Calculated properties

We ran HSE06 hybrid DFT on Ti₅Pt₃Ni₂Ge₅ in C2, No. 5 (at 5 GPa) and found that its volume is 15.9 Å³/atom.
We ran PET-OMat-S (machine-learned potential) on Zn₃N₂ in R3̄c, No. 167 and found that its volume is 11.7 Å³/atom.